* AlInCuLiTe₃S [P1]: r²SCAN mean atomic volume 27.3 A^3/atom
* Co₃Si [Pm3̄m], biaxial ε∥ = -0.75%, (111) plane: r²SCAN mean atomic volume 10.8 A^3/atom